Ag2HgSnTe4 (space group I-42m), In substituting for Hg, 1 in 4 by r2SCAN+D3(BJ)-ATM => calculated ε(lowest unoccupied) − ε(highest occupied) 0.000 eV
Pb2CdSTe2 (space group P-3m1) by DFT (PBEsol) => elastic stiffness coefficient c33 70.75 GPa, elastic stiffness coefficient c44 25.25 GPa, Poisson's ratio (Hill) 0.324, aggregate compressional wave velocity V_P 3.216 km/s, shear sound speed (polycrystalline) 1.641 km/s, Debye temperature from elastic wave velocities 179.1 K
Hf3NiSi3 (space group C2/m) by SCAN+rVV10 => mean density of states in a window of roughly ±0.4 eV centred on E_F 0.414 states/eV per atom
YPtSi (space group Pnma), neutral point defect Pt(Si), 24-atom supercell by TPSS => mean density of states in a window of roughly ±0.4 eV centred on E_F 0.482 states/eV per atom
GeSbTe3 (space group R-3), sheet, 2 layers by DFT-LDA => ionisation energy 4.99 eV
Hf2IrCo2, (100) film, about 10 Å thick (on the ordered crystal's own axes), with Ru for the outermost Co by HSEsol => calculated bandgap 0.00 eV
Zn2HgS3 (space group P1) by rVV10 => compression modulus 49 GPa
Zr4CoGa (space group P4/mcc) by r2SCAN+SOC => mean density of states in a window of roughly ±0.4 eV centred on E_F 1.188 states/eV per atom